DFT results

[r2SCAN] SSe2Sr3 (Immm), V_{Se}^{×} defect, simulation box of 30 atoms: avg. 1NN radial relaxation around the defect (+ outward, − inward) = -0.025 Å, largest displacement magnitude among host-lattice atoms = 0.036 Å
[r2SCAN] Ag4Ge2Sr (P2/m), V_{Ge}^{×} defect, simulation box of 28 atoms: avg. 1NN radial relaxation around the defect (+ outward, − inward) = -0.047 Å, largest displacement magnitude among host-lattice atoms = 0.089 Å
[r2SCAN] AuBaLaTe3 (Cmcm), V_{Au}^{×} defect, simulation box of 36 atoms: avg. 1NN radial relaxation around the defect (+ outward, − inward) = 0.040 Å, largest displacement magnitude among host-lattice atoms = 0.096 Å
[r2SCAN] Al3CuNiPdZr3 (P-6), V_{Al}^{×} defect, simulation box of 27 atoms: avg. 1NN radial relaxation around the defect (+ outward, − inward) = 0.005 Å, largest displacement magnitude among host-lattice atoms = 0.097 Å
[r2SCAN] N6Nb5Zr (R32), Nb_{Zr}^{×} defect, simulation box of 48 atoms: avg. 1NN radial relaxation around the defect (+ outward, − inward) = -0.041 Å, largest displacement magnitude among host-lattice atoms = 0.041 Å
[r2SCAN] Co4NbTa (P-6m2), V_{Ta}^{×} defect, simulation box of 36 atoms: avg. 1NN radial relaxation around the defect (+ outward, − inward) = -0.043 Å, largest displacement magnitude among host-lattice atoms = 0.240 Å
[r2SCAN] CaMg5Se6 (C2/m), neutral Se vacancy (site 1 of 2), 36-atom cell: avg. 1NN radial relaxation around the defect (+ outward, − inward) = -0.088 Å, largest displacement magnitude among host-lattice atoms = 0.199 Å
[r2SCAN] AgBa2In7 (P-4m2), V_{In}^{×} defect (site 4 of 5), simulation box of 30 atoms (remark: doubtful: a label or description may not fit the structure that was computed): avg. 1NN radial relaxation around the defect (+ outward, − inward) = -0.598 Å